First-principles data

formula	symmetry	system	functional	density of electronic states g(E) within roughly 0.4 eV on either side of the Fermi level [states/eV per atom]
AgAu5Sn4Sb4	P-1	-	GGA-PBEsol	0.402
TiNb₂Mo₅	I4/mmm	substitutional vanadium on the Ti site, substitution level 1/4	BEEF-vdW	0.752